DFT results

Task: estimate the r2SCAN molecular dynamics result for the Si recoil in SiGe (F-43m) (primary knock-on atom with 4 bonds to Ge, initial kinetic energy 10.9 eV, directed along [0.34 0.92 -1], 49° from head-on with a bonded neighbor, aimed 1.0 Å wide of the Si atom 3.8 Å ahead, one 144-atom simulation at 0 K).
Answer: t(E_pot,max) 157.0 fs, PKA displacement magnitude Δr at maximum E_pot 4.85 angstrom, shortest Ge-Ge interatomic distance in the supercell during the trajectory 2.81 angstrom, shortest Ge-Si interatomic distance in the supercell during the trajectory 1.98 angstrom and shortest Si-Si interatomic distance in the supercell during the trajectory 2.32 angstrom

Task: estimate the B2GP-PLYP-D3(BJ)//ωB97X-D3(BJ) result for gaseous TaF5(NHMe2) (name: (dimethylamine)pentafluorotantalum) (remark: not checked against measurements).
Answer: first vertical ionization energy 11.86 eV, IP_ad (cation is a complex of weakly interacting fragments) 9.29 eV, EA (adiabatic) 0.33 eV and anion vertical detachment energy 1.05 eV